formula, space group, system, theory, result
AlFe2GaRh2Ti2, P-4m2, -, DFT-HSE06, E_form -0.7 eV/atom
Br6HgSbTl, P312, -, DFT-PBEsol, wavenumber of the lowest-lying optical phonon at the Brillouin zone centre (negative if imaginary) 15.64 cm-1; mean electronic dielectric constant ε∞ 5.143; orientationally averaged refractive index in the long-wavelength limit 2.268
Ir3Ge7-type Mo3Sb7, -, [001] axis strained uniaxially by -2%, PET-OMat-S (machine-learned potential), mean atomic volume 22 Å³/atom
MnNb2O6, P42/mnm, -, DFT-r2SCAN, E_form -2.7 eV/atom
BaSrZn2, R3m, -, MACE-MPA-0 (machine-learned potential), wavenumber of the lowest-lying optical phonon at the Brillouin zone centre (negative if imaginary) 62.72 cm-1
chalcopyrite AgInTe2, -, (100)-plane biaxial strain: -0.5%, DFT-PBEsol, energy relative to the unstrained structure 0.222 meV per atom; average in-plane stress (σxx + σyy)/2 (tensile > 0) -0.211 GPa
O6ReRhSr2, R-3, -, DFT-r2SCAN, E_form -2.2 eV/atom
Cu2GaPtSc4, R-3m, -, PET-OMat-S (machine-learned potential), compression modulus 97 GPa